Calculated properties

crystal, case, method, remark, result
"substrate-free HfO2 film with a thickness of 8 cation layers, cut parallel to the (011) plane of the polar Pca21 crystal", "polarized along c, with Cl⁻ and H⁺ adsorbed on the positive and negative surfaces respectively, each at a coverage of 1 per 37 Å²", r²SCAN+rVV10, not checked against measurements, interlayer separation Δz between cation planes 7 and 8 (plane 1 at the positive polar surface) 1.603 Å
"substrate-free ZrO2 film with a thickness of 12 cation layers, cut parallel to the (001) plane of the polar Pca21 crystal", "polar axis along c, 2 H2O adsorbed on each surface and 1 H⁺ transferred from the positive to the negative surface per 27 Å² cell", r²SCAN+rVV10, not checked against measurements, interlayer separation Δz between cation planes 7 and 8 (plane 1 at the positive polar surface) 2.539 Å; interlayer separation Δz between cation planes 8 and 9 (plane 1 at the positive polar surface) 2.540 Å; interlayer separation Δz between cation planes 9 and 10 (plane 1 at the positive polar surface) 2.539 Å; interlayer separation Δz between cation planes 10 and 11 (plane 1 at the positive polar surface) 2.547 Å; interlayer separation Δz between cation planes 11 and 12 (plane 1 at the positive polar surface) 2.528 Å
"substrate-free Hf0.5Zr0.5O2 film with a thickness of 12 cation layers, cut parallel to the (101) plane of the polar Pca21 crystal", "spontaneous polarization along c, Hf and Zr on alternating atomic planes, 1 F⁻ per 37 Å² added at the positive surface with an equal number of O exchanged for F at the negative one", r²SCAN+rVV10, not checked against measurements, interlayer separation Δz between cation planes 7 and 8 (plane 1 at the positive polar surface) 1.812 Å; interlayer separation Δz between cation planes 8 and 9 (plane 1 at the positive polar surface) 1.829 Å; interlayer separation Δz between cation planes 9 and 10 (plane 1 at the positive polar surface) 1.788 Å; interlayer separation Δz between cation planes 10 and 11 (plane 1 at the positive polar surface) 1.915 Å; interlayer separation Δz between cation planes 11 and 12 (plane 1 at the positive polar surface) 1.651 Å